Computed values

amorphous Ga-Zn-O with Ga:Zn = 1:5, Zn atom (bonded to 4 O; 2.79 Å from the defect) at interstitial H (charge -1; as H on metal; nearest metals Zn at 1.8 Å, Zn at 1.8 Å, Zn at 2.6 Å, Zn at 2.8 Å and Zn at 2.8 Å); r2SCAN (remark: such values missed their lab check; a learned potential made the glass; usually not the lowest form at this charge); ⁶⁷Zn C_Q: -22.5 MHz; EFG asymmetry parameter η: 0.45